DFT results

compound, symmetry, system, functional, remark, result
monoclinic GaAl₅As₆(1 0 0) slab, C2/m, 6.7 Å film, DFT-LDA, doubtful: it includes the strain energy of another functional's geometry, surface energy 0.79 J/m2
hexagonal ordered Ta₀.₂Nb₀.₈N, P6̄m2, -, GGA-PBEsol, -, elastic constant C33 818.8 GPa; elastic constant C44 238.1 GPa; Poisson's ratio (Hill average) 0.224
monoclinic Mg₉ZnCd₂O₁₂, C2/m, -, vdW-DF, doubtful: it includes the strain energy of another functional's geometry, energy of mixing from Mg3ZnO4 and Mg3CdO4 in the R-3m structure 10.26 meV/atom
monoclinic Cd₂HgZn₂Te₅, Cm, -, MACE-MPA-0 (machine-learned potential), -, transverse speed of sound in a polycrystal 1.607 km/s; elastic Debye temperature 165.7 K
rhombohedral ordered Ga₀.₅Al₀.₅Sb, R3m, "neutral Sb-site vacancy (next to 1 Al and 3 Ga), 28-atom cell, from the pure elements", AM05, doubtful: it includes the strain energy of another functional's geometry, formation energy 3.12 eV
hexagonal Hf₅ZrN₆(101̄0) slab, P6̄2m, 4.7 Å film, GGA-PBE, -, surface energy 2.49 J/m2
NiAl2, I4/mmm, -, LAK, -, density of states within about 0.4 eV of the Fermi level 0.261 states/eV per atom
tetragonal Ta₂NbC₃, I4/mmm, "N dopant on a C site (next to 4 Nb and 2 Ta), 1 in 15", GGA-PBEsol, -, lattice constant a 3.140 Å; lattice constant c 13.33 Å; mean distance from the doped site to its 6 nearest neighbours 2.254 Å; change in volume per atom -0.246 %